Computed values

At the PET-OMat-S (machine-learned potential) level, CeFeIrP$_2$ (I$\bar{4}$m2, no. 119) shows a lowest optical phonon at the zone centre (negative if imaginary) of 110.5 cm⁻¹.
At the PET-MAD-S 1.6 (machine-learned potential) level, niccolite (AsNi) (at 10 GPa) shows a lowest optical phonon at the zone centre (negative if imaginary) of 141.3 cm⁻¹.
According to CHGNet 0.3.0 (machine-learned potential), C$_2$PtRb$_2$ (P$\bar{3}$m1, no. 164) has a lowest optical phonon at the zone centre (negative if imaginary) of 39.67 cm⁻¹.
At the DFT-PBEsol level, CaF2-type CoSi$_2$ (+1.6% biaxial strain in (001), no Poisson relaxation) shows a lowest optical phonon at the zone centre (negative if imaginary) of 313.7 cm⁻¹.